Simulation summary

HSE06 run on HgS₂Tl₄ in P-1, No. 2 finished: formation energy = -0.30 eV/atom
mBEEF run on CrInO₃ in R-3, No. 148 (remark: doubtful: it includes the strain energy of another functional's geometry) finished: formation energy = -2.06 eV/atom
PET-OMAD-S (machine-learned potential) run on Au₄CuGa₃La₂ in P-4m2, No. 115 finished: formation energy = -0.61 eV/atom
SCAN run on ordered Ag₂HgSnSe₁.₅S₂.₅ in P1, No. 1 (remark: doubtful: it includes the strain energy of another functional's geometry) finished: formation energy = -0.26 eV/atom